r2SCAN predicts that Ga5AlSb2As4 [P1] has a density of 5.145 g/cm^3, an average distance from each atom to its closest neighbor of 2.492 angstrom, a lattice parameter a of 5.828 angstrom, a length of lattice vector b of 5.832 angstrom, a c-axis length of 9.197 angstrom and a mean interatomic distance between antimony and its 4 nearest neighbouring atoms of 2.621 angstrom. LDA predicts that a 2D form of BiSb7S6Se6 (remark: doubtful) has a valence band maximum below the vacuum level of 5.57 eV. LDA gives InBP2(11-20) surface [R3m, no. 160] (5.4 Å thick film) an electron affinity (EA) of 4.31 eV. PET-OMAD-S (machine-learned potential) predicts that ε-TaN(10-10) surface [P-62m, no. 189] (16.6 Å thick film) has a γ_surf of 2.49 J/m^2. EAM (force field) gives Ni5Ag2 [C2/m, no. 12] a GH of 33.44 GPa and a polycrystalline Young's modulus (Hill) of 91.85 GPa. PBE gives a film, in (11-20) orientation, of CoNiGeSi3 (ca. 8 Å thick, outermost cobalt exchanged for palladium) a workfunction of 4.61 eV. r2SCAN gives AlB2-type HfB2(11-20) surface (6.3 Å thick film) a workfunction of 4.26 eV. In the lab, HfB2 (P6/mmm) shows a work function of 3.85 eV. LDA gives a 2D form of BiSbSeS2 (remark: doubtful) a valence band maximum below the vacuum level of 6.36 eV. MACE-MPA-0+D3(BJ) (machine-learned potential) predicts that a neutral In_Se center in In4TeSeS2 [P3m1, no. 156] (32-atom supercell, referenced to the pure elements) has a formation energy E_f of 2.29 eV. PBE0 predicts that HfZr2TiO8 [I-4, no. 82] (remark: doubtful: it includes the strain energy of another functional's geometry) has a formation energy referenced to the I-42m phases of HfZr3O8 and HfTi3O8 of -27.14 meV atom⁻¹. PBE0@PBE predicts that a C_N center in willemite-II Si3N4 (1 in every 16 substituted) has a calculated energy separation between the highest filled and lowest empty states of 2.977 eV and a largest atomic spin magnetic moment of 0.222 Bohr magnetons. PET-OMat-S (machine-learned potential) predicts that a neutral V_B center in BN [Fmm2, no. 42] (in-plane strain: +0.75% biaxial, plane: (010), cell size: 24 atoms, μ_B at the B-rich limit) (remark: doubtful: it includes the strain energy of another functional's geometry) has a formation energy E_f of 9.97 eV. HSEsol predicts that a 2D form of CdI2-type SnSe2 (1-layer-thick film) has a valence band maximum below the vacuum level of 6.54 eV. SCAN gives InGaSb2(11-20) surface [P3m1, no. 156] (4.5 Å thick film) a calculated lowest direct band-gap energy E_dir of 1.422 eV. In experiments on bulk Ga0.5In0.5Sb (alloy, F-43m), the band gap is 0.43 eV. PBE predicts that a neutral Si interstitial in CoNi3Si8 [Pm-3m] (24-atom cell) has a density of states within about 0.4 eV of the Fermi energy of 0.297 states/eV per atom. r2SCAN gives a neutral Sc_i center in Sc4O3S3 [R32, no. 155] (supercell of 30 atoms) a greatest distance moved by any host atom of 0.562 angstrom. SevenNet-0 (machine-learned potential) predicts that AgAuCu2In8 [P422, no. 89] has a GH of 3.36 GPa, a polycrystalline Young's modulus (Hill) of 9.88 GPa, a Γ-point frequency of the computational cell's topmost phonon branch of 154.2 cm-1, a formation energy referenced to the I422 phases of AgCuIn4 and AuCuIn4 of -2.619 meV atom⁻¹ and a Poisson's ratio νH in the Hill approximation of 0.468. r2SCAN gives a vanadium atom occupying a Ta lattice site (site 1 of 2) in TaNbC2 [P-6m2, no. 187] (1 in every 9 substituted) a ΔE_sub of 0.41 eV. LDA predicts that a 2D form of Sb4Se3Te3 [Pm, no. 6] (2 ML) has an electron affinity (EA) of 4.48 eV. LDA predicts that Fe substituting for Mo (site 2 of 2) in WMo2S6 [Cm] (1 in 6) (remark: doubtful: it includes the strain energy of another functional's geometry) has a ΔE_sub of 3.10 eV. PBE gives marcasite FeTe2(010) surface (9.4 Å thick film) (remark: doubtful) a γ_surf of 0.83 J/m^2. AM05 gives wurtzite SiGe(10-10) surface (hydrogen-terminated film, 13.5 Å thick) a valence band maximum below the vacuum level of 4.20 eV. SevenNet-l3i5 (machine-learned potential) gives V2CoNiSiGe [I212121, no. 24] a volume of 13.9 Å^3/atom. PBEsol predicts that HfNbC2(11-20) surface [R-3m, no. 166] (6.4 Å thick film) has a workfunction of 3.77 eV.